DFT results

Cu2Y2Si [#15]
functional: DFT-r2SCAN
field gradient's asymmetry (Si): 0.48